- gaseous S(OH)(OiPr), name: hydroxo(isopropoxo)sulfur: ωB97M-V//ωB97X-D3(BJ) S 3p share of the extra electron's orbital in the rearranged anion 63 %, O 2p share of the extra electron's orbital in the rearranged anion 33 %, root-mean-square radius of the extra electron's orbital in the rearranged anion 1.6 Å